Formula; Space group; Case; Theory; Remark; Result
wurtzite GaN; P63mc, hexagonal; Ge–vacancy defect pair (Ge_Ga–Va_Ga), charge 0, spin 1, about C1 symmetry, nucleus: Ga with 4 N at 1.93 to 1.96 Å, 3.33 Å from the atom with the most spin; r²SCAN on HSE06 geometries; "the isotropic part lacks core polarization; in a test radical the isotropic part was over 25% off the all-electron value"; "isotropic ⁶⁹Ga hyperfine coupling a -49.0 MHz; axial ⁶⁹Ga hyperfine coupling b (A∥ = a + 2b) 0.60 MHz"
In-Ga-O in the amorphous phase (In:Ga at. ratio 1:2); -; "H atom (neighbours Ga at 1.81 Å (which has 4 O), In at 1.87 Å (5 O); nearest O at 2.43 and 2.44 Å) at interstitial H (charge -1; as H on metal; nearest metals Ga at 1.8 Å, In at 1.9 Å, In at 2.7 Å, Ga at 2.9 Å and Ga at 3.4 Å)"; r2SCAN; "such values missed their lab check, which had only other elements; a learned potential made the glass; usually not the lowest form at this charge"; "quadrupole coupling C_Q of ²H 0.072 MHz; field-gradient asymmetry η 0.06"